Computed values

Task: estimate the HSE12s result for the (010) facet of orthorhombic CdHg$_4$SSe$_4$ in Imm2 (6.5 Å film) (remark: doubtful: it includes the strain energy of another functional's geometry).
Answer: specific surface energy 0.25 J m-2

Task: estimate the EAM (force field) result for the (110) facet of orthorhombic Fe$_4$PdNi$_5$ in Pmmm (6.1 Å film).
Answer: specific surface energy 1.54 J m-2

Task: estimate the rev-vdW-DF2 result for the (010) facet of monoclinic Ti$_4$W in P2$_1$/m (4.6 Å film) (remark: doubtful: it includes the strain energy of another functional's geometry).
Answer: specific surface energy 2.17 J m-2

Task: estimate the SOGGA result for the (100) facet of orthorhombic Zr$_3$B$_4$ in Immm (8.0 Å film) (remark: doubtful: it includes the strain energy of another functional's geometry).
Answer: specific surface energy 3.25 J m-2

Task: estimate the GGA-PBEsol result for the (010) facet of orthorhombic Ag$_2$SiTe$_3$ in Cmc2$_1$ (3.8 Å film).
Answer: specific surface energy 0.25 J m-2

Q: What does HSE give for the (10$\bar{1}$0) facet of hexagonal YAuIn in P$\bar{6}$2m (13.2 Å film) (remark: doubtful: it includes the strain energy of another functional's geometry)?
A: The specific surface energy is 1.37 J m-2.

Q: What does HSE give for the (110) surface of MgRh5Zn4 in P4/mmm (8.5 Å film) (remark: doubtful: it includes the strain energy of another functional's geometry)?
A: The specific surface energy is 1.75 J m-2.

Task: estimate the r²SCAN result for the (110) facet of tetragonal RbKCdO$_2$ in I4mm (8.5 Å film).
Answer: specific surface energy 0.20 J m-2